Relaxed structures from a DFT study of the reaction Rh(CH2CHCH2)(CO)2* → Rh(CO)2* + CH2CHCH2* on Al/Rh-terminated RhAl(110) precovered with 5.9 CH3 per nm²

They can include metastable forms and reference structures, such as a clean host or a free molecule. Learned potentials proposed many of the starting structures, and made any amorphous part.

A slab (Al32C6H18Rh32), relaxed in rev-vdW-DF2 with the first 32 atoms held:
88
Lattice="10.3569 0 0 -3.4523 9.7646 0 0 0 25" pbc="T T F"
Rh 0.863 1.221 6
Al 3.452 1.221 6
Rh 6.042 1.221 6
Al 8.631 1.221 6
Al 0 3.662 6
Rh 2.589 3.662 6
Al 5.178 3.662 6
Rh 7.768 3.662 6
Rh -0.863 6.103 6
Al 1.726 6.103 6
Rh 4.315 6.103 6
Al 6.905 6.103 6
Al -1.726 8.544 6
Rh 0.863 8.544 6
Al 3.452 8.544 6
Rh 6.042 8.544 6
Al 0 0 8.114
Rh 2.589 0 8.114
Al 5.178 0 8.114
Rh 7.768 0 8.114
Rh -0.863 2.441 8.114
Al 1.726 2.441 8.114
Rh 4.315 2.441 8.114
Al 6.905 2.441 8.114
Al -1.726 4.882 8.114
Rh 0.863 4.882 8.114
Al 3.452 4.882 8.114
Rh 6.042 4.882 8.114
Rh -2.589 7.324 8.114
Al 0 7.324 8.114
Rh 2.589 7.324 8.114
Al 5.179 7.324 8.114
Rh 0.824 1.233 10.214
Al 3.45 1.216 10.222
Rh 6.086 1.18 10.209
Rh 7.784 3.648 10.166
Rh 2.571 3.656 10.162
Al 5.18 3.656 10.206
Rh -0.864 6.103 10.184
Al 1.732 6.104 10.206
Rh 4.33 6.114 10.198
Rh 0.874 8.54 10.189
Rh 6.029 8.544 10.244
Al -1.719 8.551 10.242
Al 8.64 1.21 10.315
Al 0.014 3.682 10.253
Al 6.898 6.112 10.254
Al 3.487 8.536 10.301
Rh 2.628 0.013 12.219
Rh 4.338 2.428 12.202
Rh 6.078 4.823 12.202
Rh 2.612 7.246 12.212
Al 6.892 2.451 12.323
Rh -0.793 2.566 12.323
Al 3.511 4.813 12.311
Rh 0.99 4.917 12.26
Rh -2.516 7.317 12.315
Al 5.203 0.009 12.411
Al 1.778 2.433 12.403
Al -1.715 4.88 12.371
Al 0.004 7.319 12.4
Al 6.916 9.71 12.384
Rh 4.335 9.759 12.498
Al 5.202 7.201 12.798
C 1.029 6.47 14.135
C 9.244 0.177 14.282
C 9.084 3.575 14.275
C 2.94 9.747 14.325
H -0.007 0.164 14.439
H 5.282 0.004 14.466
H -1.505 4.641 14.506
H 1.988 6.91 14.464
C -2.273 7.489 14.479
H 0.994 5.446 14.556
H 8.928 1.123 14.725
H 8.24 3.028 14.723
C 4.947 6.523 14.722
H 0.239 7.035 14.663
H -0.353 3.377 14.841
H -1.588 8.3 14.772
H 3.273 8.841 14.847
H 6.721 0.879 14.867
H 5.672 5.717 14.934
H 3.943 6.093 14.868
H -1.895 6.553 14.914
H 7.115 7.691 14.941
H 5.431 9.101 14.882
H 5.088 7.29 15.503
